free-standing (101) slab of tetragonal (P42/nmc) ZrO₂ with 6 cation layers, indexed on a 3.6 × 3.6 × 5.2 Å cell, bare, doped with 1 Al for Zr and 1 F for O per 45 Å² cell, dopants in the middle layers; r2SCAN+rVV10 (remark: not checked against measurements); energy of solution per Al ion, corundum and HF taken up, monoclinic ZrO₂ and H₂O given off 0.210 eV per Al; size of the change in the vacuum-level discontinuity caused by doping 0.04 eV